DFT results

crystal; system; functional; ¹⁴N HFC principal value Aii (lowest in magnitude) [MHz]; ¹⁴N principal hyperfine coupling constant (middle by magnitude) [MHz]; largest-magnitude principal value of the ¹⁴N hyperfine tensor [MHz]; core-polarization contribution to the ¹⁴N isotropic hyperfine coupling constant [MHz]
wurtzite AlN; V_{N}–S_{N} center, charge +1, spin 1/2, about C1 symmetry, nucleus: N with 4 Al at 1.87 to 1.89 Å, 3.27 Å from the atom with the most spin, mean of 2 alike; HSE06; 13.3; 13.4; 19.7; -1.77